Computed values

## SiO2 on polar-face GaN, O atom (bonded to 2 Si at 1.61 to 1.63 Å with an angle of 143°; 4.8 Å from the defect's centre; 3.2 Å into the amorphous SiO2 from the interface at the Ga face (0001) of GaN) at an O vacancy (charge 0; 1.2 Å into the amorphous SiO2 from the interface at the Ga face (0001) of GaN) in a stack
hybrid DFT (HSE06) results
remark: one small model of the interface
ground-state IAO charge of O: -0.92 e

## bilayer of a-Al2O3 on top of a-SiO2, O atom (bonded to 3 Al at 1.75 to 1.88 Å; 4.2 Å from the defect's centre; 5.3 Å into the amorphous Al2O3 from the interface) at interstitial H (charge +1; 5.1 Å into the amorphous Al2O3 from the interface) in a stack
hybrid DFT (HSE06) results
remark: one small model of the interface; includes a wider rearrangement of the stack
ground-state IAO charge of O: -0.87 e

## HfO2 on (001)-oriented Si, O atom (bonded to 4 Hf at 2.07 to 2.42 Å; 4.0 Å from the defect's centre; 2.9 Å into the amorphous HfO2 from the interface) at a Si dangling bond (backed by three Si) with Sb in place of the Si (charge 0; 0.3 Å into the Si from the interface) in a stack
hybrid DFT (HSE06) results
remark: one small model of the interface
ground-state IAO charge of O: -0.84 e

## As-terminated GaAs(001) capped with Al2O3, O atom (bonded to 3 Al at 1.79 to 1.92 Å; 3.9 Å into the amorphous Al2O3 from the interface) in a stack
hybrid DFT (HSE06) results
remark: one small model of the interface
ground-state IAO charge of O: -0.90 e

## (100)-oriented orthorhombic HfO2 on amorphous SiO2, O atom (bonded to 2 Hf at 1.93 to 1.95 Å with an angle of 118°; 0.4 Å into the orthorhombic HfO2 from the interface) in a stack
hybrid DFT (HSE06) results
remark: one small model of the interface
ground-state IAO charge of O: -0.70 e

## Al2O3/GaN(0001), O atom (bonded to 3 Al at 1.73 to 1.89 Å; 2.2 Å from the defect's centre; 3.0 Å into the amorphous Al2O3 from the interface at the Ga face (0001) of GaN) at an O vacancy (charge 0; 3.6 Å into the amorphous Al2O3 from the interface at the Ga face (0001) of GaN) in a stack
hybrid DFT (HSE06) results
remark: one small model of the interface; the glass has partly ordered
ground-state IAO charge of O: -0.91 e

## bilayer of a-HfO2 on top of a-In3GaZn2O8, O atom (bonded to 3 Hf at 2.14 to 2.24 Å and 1 In at 2.29 Å; 0.5 Å into the amorphous HfO2 from the interface) in a stack
hybrid DFT (HSE06) results
remark: one small model of the interface
ground-state IAO charge of O: -0.80 e

## SiO2 on 4H-SiC(0001) and (000-1), O atom (bonded to 1 H at 0.96 Å and 1 Si at 1.60 Å with an angle of 120°; 3.3 Å into the amorphous SiO2 from the interface at the Si face (0001) of 4H-SiC) in a stack
hybrid DFT (HSE06) results
remark: one small model of the interface
ground-state IAO charge of O: -0.85 e

## bilayer of a-HfO2 on top of a-Al2O3, O atom (bonded to 1 Al at 1.88 Å and 2 Hf at 2.05 to 2.16 Å; 2.8 Å from the defect's centre; 1.7 Å into the amorphous HfO2 from the interface) at an O vacancy (charge +2; 3.1 Å into the amorphous HfO2 from the interface) in a stack
hybrid DFT (HSE06) results
remark: one small model of the interface
ground-state IAO charge of O: -0.83 e

## amorphous HfO2 on monolayer MoS2, O atom (bonded to 1 O at 1.44 Å and 3 Hf at 2.29 to 2.32 Å; 1.4 Å from the defect's centre; 3.2 Å into the amorphous HfO2 from the interface) at an O dangling bond (backed by one Hf) (charge +1; 2.4 Å into the amorphous HfO2 from the interface) in a stack
HSE06 on HSE06+D3(BJ) geometries results
remark: one small model of the interface; atoms move off their sites
ground-state IAO charge of O: -0.43 e

## Si4O5N2 on (001)-oriented Si, O atom (bonded to 2 Si at 1.64 Å with an angle of 176°; 1.0 Å from the defect's centre; 1.0 Å into the Si from the interface) at a Si vacancy (charge -2; 0.6 Å into the Si from the interface) in a stack
hybrid DFT (HSE06) results
remark: one small model of the interface; atoms move off their sites
ground-state IAO charge of O: -0.90 e

## GeO2 on (110)-oriented Ge, O atom (bonded to 2 Ge at 1.74 to 1.79 Å with an angle of 132°; 0.1 Å into the amorphous GeO2 from the interface) in a stack
hybrid DFT (HSE06) results
remark: one small model of the interface
ground-state IAO charge of O: -0.83 e

## (100)-oriented orthorhombic Hf0.5Zr0.5O2 on amorphous SiO2, O atom (bonded to 1 Si at 1.60 Å and 1 Zr at 2.04 Å with an angle of 103°; 0.9 Å into the amorphous SiO2 from the interface) in a stack
hybrid DFT (HSE06) results
remark: one small model of the interface; the alloy is an ordered stand-in
ground-state IAO charge of O: -0.87 e

## amorphous Al2O3 on ZnO(11-20), O atom (bonded to 1 Al at 1.81 Å and 3 Zn at 2.01 to 2.11 Å; 0.5 Å into the ZnO from the interface) in a stack
hybrid DFT (HSE06) results
remark: one small model of the interface
ground-state IAO charge of O: -1.21 e

## HfO2/SiO2 gate stack on Si0.75Ge0.25(001) biaxially strained to Si, O atom (bonded to 1 Si at 1.64 Å and 1 Hf at 1.96 Å with an angle of 128°; 2.0 Å into the amorphous SiO2 from the SiO2/HfO2 interface nearest the channel's upper face) in a stack
hybrid DFT (HSE06) results
remark: one small model of the interface; the alloy is an ordered stand-in
ground-state IAO charge of O: -0.84 e

## Al2O3/Al0.25Ga0.75N(0001), O atom (bonded to 3 Al at 1.81 to 1.97 Å; 3.2 Å into the amorphous Al2O3 from the interface at the N face (000-1) of Al0.25Ga0.75N) in a stack
hybrid DFT (HSE06) results
remark: one small model of the interface; the glass has partly ordered
ground-state IAO charge of O: -0.89 e

## amorphous SiO2 film on a β-Ga2O3(-201) substrate, O atom (bonded to 2 Si at 1.60 Å with an angle of 140°; 6.0 Å into the amorphous SiO2 from the interface) in a stack
hybrid DFT (HSE06) results
remark: one small model of the interface
ground-state IAO charge of O: -0.92 e

## amorphous Al2O3 on amorphous In3GaZn2O8, O atom (bonded to 1 H at 1.00 Å, 1 Ga at 1.87 Å and 1 Zn at 1.97 Å; bonded to the added H; 2.5 Å into the amorphous In3GaZn2O8 from the interface) at an O vacancy with added 2 H (charge +4; 0.3 Å into the amorphous In3GaZn2O8 from the interface) in a stack
hybrid DFT (HSE06) results
remark: one small model of the interface; includes a wider rearrangement of the stack; the passivant doesn't stay bonded at the defect; a lower structure may be missing
ground-state IAO charge of O: -0.90 e

## SiO2 on (110)-oriented Si, O atom (bonded to 1 H at 0.99 Å and 2 Si at 1.74 to 1.75 Å; bonded to the added H; 3.5 Å into the amorphous SiO2 from the interface) at interstitial H (charge +1; 4.3 Å into the amorphous SiO2 from the interface) in a stack
hybrid DFT (HSE06) results
remark: one small model of the interface
ground-state IAO charge of O: -0.74 e

## bilayer of a-HfO2 on top of a-InGa3Zn2O8, O atom (bonded to 2 Ga at 1.80 to 1.91 Å and 1 Zn at 1.95 Å; 2.7 Å from the defect's centre; 5.6 Å into the amorphous InGa3Zn2O8 from the interface) at an O vacancy with added N (charge 0; spin moment 1 μB; 6.4 Å into the amorphous InGa3Zn2O8 from the interface) in a stack
hybrid DFT (HSE06) results
remark: one small model of the interface
ground-state IAO charge of O: -0.90 e

## single-layer WSe2 with an amorphous HfO2 overlayer, O atom (bonded to 3 Hf at 2.08 to 2.13 Å; 1.5 Å into the amorphous HfO2 from the interface) in a stack
HSE06 on HSE06+D3(BJ) geometries results
remark: one small model of the interface
ground-state IAO charge of O: -0.78 e

## Al2O3 on In-terminated InAs(001), O atom (bonded to 1 Al at 1.76 Å and 2 In at 2.10 to 2.23 Å; 0.1 Å into the amorphous Al2O3 from the interface) in a stack
hybrid DFT (HSE06) results
remark: one small model of the interface
ground-state IAO charge of O: -0.86 e

## bilayer of a-HfO2 on top of a-InGaZnO4, O atom (bonded to 3 Ga at 1.86 to 1.93 Å; 4.7 Å into the amorphous InGaZnO4 from the interface) in a stack
hybrid DFT (HSE06) results
remark: one small model of the interface
ground-state IAO charge of O: -0.77 e

## HfO2/SiO2/(001) Si heterostructure, O atom (bonded to 2 Si at 1.59 to 1.65 Å with an angle of 157°; 2.5 Å from the defect's centre; at the Si/SiO2 interface at the channel's upper face) at interstitial H (charge +1; 0.7 Å into the Si from the Si/SiO2 interface at the channel's upper face) in a stack
hybrid DFT (HSE06) results
remark: one small model of the interface
ground-state IAO charge of O: -0.90 e

## bilayer of a-HfO2 on top of a-InGaZn4O7, O atom (bonded to 4 Hf at 2.05 to 2.63 Å; 1.7 Å into the amorphous HfO2 from the interface) in a stack
hybrid DFT (HSE06) results
remark: one small model of the interface
ground-state IAO charge of O: -0.78 e

## bilayer of a-Al2O3 on top of a-InGa3Zn2O8, O atom (bonded to 2 Ga at 1.88 to 2.13 Å, 1 Al at 1.94 Å and 1 In at 2.42 Å; 2.8 Å from the defect's centre; 0.2 Å into the amorphous InGa3Zn2O8 from the interface) at an O vacancy with added Cl (charge +1; 0.8 Å into the amorphous InGa3Zn2O8 from the interface) in a stack
hybrid DFT (HSE06) results
remark: one small model of the interface
ground-state IAO charge of O: -0.78 e

## single-layer MoS2 with an amorphous Al2O3 overlayer, O atom (bonded to 1 S at 1.53 Å and 1 Al at 1.87 Å with an angle of 149°; 0.0 Å from the defect's centre; 0.2 Å into the amorphous Al2O3 from the interface) at an O dangling bond (backed by one Al) (charge +1; 0.2 Å into the amorphous Al2O3 from the interface) in a stack
HSE06 on HSE06+D3(BJ) geometries results
remark: one small model of the interface; atoms move off their sites
ground-state IAO charge of O: -0.80 e

## Ga-terminated GaAs(001) capped with HfO2, O atom (bonded to 2 Ga at 1.90 Å and 1 Hf at 2.08 Å; at the interface) in a stack
hybrid DFT (HSE06) results
remark: one small model of the interface
ground-state IAO charge of O: -0.77 e

## amorphous SiO2 on amorphous InGaZnO4 (model 2), O atom (bonded to 2 Ga at 1.93 to 1.99 Å and 2 Zn at 2.11 Å; 3.9 Å from the defect's centre; 3.9 Å into the amorphous InGaZnO4 from the interface) at N on O's site with added H (charge 0; 0.6 Å into the amorphous InGaZnO4 from the interface) in a stack
hybrid DFT (HSE06) results
remark: one small model of the interface
ground-state IAO charge of O: -0.96 e

## bilayer of a-Al2O3 on top of a-InGaZnO4, O atom (bonded to 1 H at 0.99 Å, 2 Zn at 2.03 to 2.06 Å and 1 In at 2.23 Å; bonded to the added H; 3.0 Å into the amorphous InGaZnO4 from the interface) at interstitial H (charge +1; 2.2 Å into the amorphous InGaZnO4 from the interface) in a stack
hybrid DFT (HSE06) results
remark: one small model of the interface; includes a wider rearrangement of the stack
ground-state IAO charge of O: -0.96 e

## In-terminated InP(001) capped with HfO2, O atom (bonded to 4 Hf at 2.08 to 2.24 Å; 4.0 Å into the amorphous HfO2 from the interface) in a stack
hybrid DFT (HSE06) results
remark: one small model of the interface
ground-state IAO charge of O: -0.74 e

## amorphous Al2O3 on amorphous InGaZn4O7, O atom (bonded to 1 H at 0.97 Å, 1 Al at 1.88 Å and 1 Zn at 1.92 Å; bonded to the added H; 0.3 Å into the amorphous Al2O3 from the interface) at an O vacancy with added 2 H (charge +4; 0.3 Å into the amorphous InGaZn4O7 from the interface) in a stack
hybrid DFT (HSE06) results
remark: one small model of the interface; includes a wider rearrangement of the stack; atoms move off their sites; the passivant doesn't stay bonded at the defect
ground-state IAO charge of O: -0.91 e